[PBEsol] perovskite SrTiO3 with 4 Ba for Sr in 8 formula units, one quasi-random cell, (110) film clamped to the lattice of SrRuO3, space group Cc (remark: not checked against measurements; functionals give different space groups; for one orientation of the dopants): strain energy relative to the stress-free cell = 11.3 meV per formula unit, mean in-plane stress (positive if tensile) = -3.2 GPa, imposed biaxial strain (positive if tensile) = -1.04 %
[LDA] perovskite GdScO3, (110) film at +2% biaxial strain, space group Pnma (remark: not checked against measurements): strain energy relative to the stress-free cell = 16.1 meV per formula unit, mean in-plane stress (positive if tensile) = 1.6 GPa
[PBEsol] RP-structured Sr4Zr3O10, P21/c phase, (001) film, biaxial strain of +2% (remark: not checked against measurements; the Ruddlesden-Popper cell can't hold tilts that may lower it): strain energy relative to the stress-free cell = 146.9 meV per formula unit, mean in-plane stress (positive if tensile) = 4.8 GPa
[PBEsol] RP-structured Ba4Zr3O10, (001) film strained biaxially by +2%, Cmce symmetry (remark: not checked against measurements; its symmetry isn't settled): strain energy relative to the stress-free cell = 182.1 meV per formula unit, mean in-plane stress (positive if tensile) = 5.3 GPa